* Sn(iPr)(NMe2)3 adsorbed on α-cristobalite SiO2(101) with 4.9 single silanols per nm², coverage 0.61 per nm², reacted: SnC9H27N3 (with H2 from the surface, on O): RPBE-D3//r²SCAN+rVV10 (remark: the same calculation in r2SCAN+rVV10 missed its lab check; other products may be lower) reaction energy for chemisorption from the gas, with reaction at the surface (negative = exothermic) -1.79 eV
* trisilylamine adsorbed on bare Si(100), with buckled dimers (p(2×2)), coverage 0.85 per nm², reacted: split into Si3NH8 (on Si) and H (on Si), 1 Si-H bond opened: ωB97M-V//r²SCAN+rVV10 (remark: the same calculation in r2SCAN+rVV10 missed its lab check; other products may be lower) reaction energy for chemisorption from the gas, with reaction at the surface (negative = exothermic) -2.91 eV
* SiCl₄ adsorbed on a bare amorphous Al₂O₃ slab, coverage 0.90 per nm², reacted: split into SiCl2 (on O) and 2 × Cl (on Al), 2 Si-Cl bonds opened: rev-vdW-DF2//r²SCAN+rVV10 (remark: not checked against measurements; one small patch, and a learned potential made the glass; other products may be lower) reaction energy for chemisorption from the gas, with reaction at the surface (negative = exothermic) -2.68 eV
* F₂ adsorbed on chlorinated m-HfO₂(1̄11) (2.3 nm⁻² terminal Cl, 6.9 nm⁻² bridging Cl), coverage 0.76 per nm², reacted: split into 2 × F (on Hf), 1 F-F bond opened: r²SCAN+rVV10 (remark: not checked against measurements; other products may be lower) reaction energy for chemisorption from the gas, with reaction at the surface (negative = exothermic) -4.94 eV